DFT results

We ran r2SCAN+rVV10 on LaOsI [R3̄m, rhombohedral] and found that its volume per atom is 32 Å³/atom.